crystal, symmetry, functional, remark, highest zone-center phonon [cm⁻¹]
Ti₃W₃Ge₂Si, P6̄2m, r2SCAN meta-GGA, without LO-TO splitting, 476